Calculated properties

an O vacancy with 2 N in place of 2 O beside it near the interface of Al2O3 on cation-terminated In0.5Ga0.5As(001), 0.1 Å into the In0.5Ga0.5As from interface 1, the upper cation-terminated (001) face of In0.5Ga0.5As against Al2O3 | TASK (remark: one site in one model; one charge is only metastable; the same calculation in HSE06 missed its lab check) | transition level above valence band of In0.5Ga0.5As (+2/+1): -0.88 eV | transition level above valence band of In0.5Ga0.5As (+2/0): -0.86 eV | transition level above valence band of In0.5Ga0.5As (+1/0): -0.84 eV
reaction HI* → H* + I* on Mo(110) precovered with 1.7 PhEt per nm², 1.75 nm² cell, PhEt: ethylbenzene | RPBE//rev-vdW-DF2 (remark: not checked against measurements; the search may have missed a lower arrangement of the layer) | reaction energy (each species adsorbed separately): -2.57 eV
(2×2)-O/Ru(0001) (0.25 ML, hcp hollow), surface O atom (bonded to 2 Ru, and to Si of the adsorbate; 0.6 Å above the adsorbate-free surface's top heavy atom) beside reacted SiMeCl3 (split into CH3ClSi (on O and Ru) and 2 × Cl (on Ru)), 0.99 nm⁻² coverage | r2SCAN+rVV10 (remark: other products may be lower) | shortest bond length O-Ru: 2.14 Å | longest bond length O-Ru: 2.30 Å | bond length O-Si (to the adsorbate): 1.66 Å
Cd(C$_{2}$H$_{8}$N$_{2}$)$_{2}$(H$_{2}$O)$_{2}$²⁺ (aq), distorted octahedral, singlet, ligand bound by 4 amine N; ligand, in any protonation state: ethylenediamine | B3LYP-D4/C-PCM with no outer waters | highest harmonic wavenumber: 3839 cm-1
InP (indium phosphide), point defect In$_\text{P}$, charge +3, spin 1/2, about Cs symmetry, nucleus: P with 4 In at 2.54 to 2.56 Å, 7.39 Å from the atom with the most spin, mean of 2 alike | r2SCAN on HSE06 geometries (remark: this charge is never the stable one; the isotropic part lacks core polarization) | isotropic ³¹P hyperfine coupling a: 23.2 MHz | axial ³¹P hyperfine coupling b (A∥ = a + 2b): 5.83 MHz
reaction Si$_{3}$H$_{8}$* → SiH$_{3}$SiHSiH$_{3}$* + H* on Co/Si-terminated CoSi(100) precovered with 1.9 (Cp) per nm², surface cell area 1.56 nm² | RPBE//rev-vdW-DF2 (remark: an adsorbate has partly split; an adsorbed state may be short-lived; it may split as it lands) | activation barrier from the adsorbed reactant: 0.22 eV
ZnO (zinc oxide), Na$_\text{Zn}$-Si$_\text{Zn}$ complex, charge +1, C1 symmetry, local vibrational mode: the 4th highest of 4, mostly of atoms other than the defect's Si | r2SCAN meta-GGA | share of the mode's kinetic energy (on an O 1.67 Å from the defect's Si, the highest in share of 3 such): 0.32 | share of the mode's kinetic energy (on an O 1.67 Å from the defect's Si, the 2nd highest in share of 3 such): 0.28 | share of the mode's kinetic energy (on an O 1.67 Å from the defect's Si, the 3rd highest in share of 3 such): 0.24 | share of the mode's kinetic energy (on an O 1.63 Å from the defect's Si): 0.12 | share of the mode's kinetic energy (on the defect's Si): 0.03
HfZrO$_{4}$ (hafnium zirconium oxide) (Pc, monoclinic), C$_\text{O}$-F$_\text{O}$ complex, polar orthorhombic phase, Hf and Zr in alternate (001) planes, charge 0, spin 1/2, on the O site with 1 Hf and 2 Zr at a mean 2.11 Å and the O site with 2 Hf and 2 Zr at a mean 2.19 Å, about C1 symmetry, nucleus: O with 2 Zr at 2.00 to 2.19 Å and 1 Hf at 2.16 Å, 2.81 Å from the atom with the most spin | HSE06 hybrid DFT (remark: this charge is never the stable one) | isotropic ¹⁷O hyperfine coupling a: -8.14 MHz | axial ¹⁷O hyperfine coupling b (A∥ = a + 2b): -3.01 MHz | quadrupole coupling eQVzz/h of ¹⁷O: 1.57 MHz | field-gradient asymmetry η: 0.51 | net spin on the atom (in its Voronoi cell): 0.018 electrons | net s spin on the atom (in its PAW sphere): 0.001 electrons
Al(CH$_{3}$O)(CH$_{3}$) on Al-terminated D0₂₃-ZrAl$_{3}$(110) | optB88-vdW//rev-vdW-DF2 (remark: the same calculation in rev-vdW-DF2 missed its lab check) | formation energy (against Al(s), CH4(g), H2O(g) and H2(g)): -0.87 eV
Si$_{2}$Cl$_{6}$* → 2 SiCl$_{3}$* on Si-terminated tetragonal MoSi$_{2}$(112) with 19.4 Mo/nm² preadsorbed, surface cell area 1.24 nm² | rev-vdW-DF2 (remark: this method missed its lab check on clean surfaces' barriers; only an estimate, as no saddle converged; a reactant or product has no intact minimum) | energy of the transition state relative to the gas-phase reactant: -1.30 eV
reaction AlH3(N(CH3)3)* → AlH3* + N(CH3)3* on Al/Ni-terminated NiAl(110) precovered with 1.2 iPr-amd per nm², 1.64 nm² cell, iPr-amd: N,N'-diisopropylacetamidinate | RPBE//rev-vdW-DF2 (remark: only an estimate, as no saddle converged; the clean surface's cell may differ in width; the clean surface's value is doubtful) | energy of the transition state less that on the clean surface, both relative to the gas: 0.72 eV
β-Si$_{3}$N$_{4}$(0001) with 6.0 NH$_{2}$ and 6.0 NH per nm², after adding 2.7 HCl per nm², one impact of a neutral 50 eV Ar atom, incident along the normal, on a line that passes 1.67 Å from Cl 1.9 Å above the top and 1.51 Å from H 0.5 Å above the top, slab at 0 K, depths below the host's highest atom, negative above it | r2SCAN molecular dynamics (remark: one trajectory, not a mean) | depth of the projectile (at 0.8 fs): -5.16 Å | depth of the projectile (at 5 fs): -4.51 Å | depth of the projectile (at 9.2 fs): -3.86 Å | depth of the projectile (at 13.4 fs): -3.22 Å | depth of the projectile (at 17.7 fs): -2.58 Å | depth of the projectile (at 22.2 fs): -1.96 Å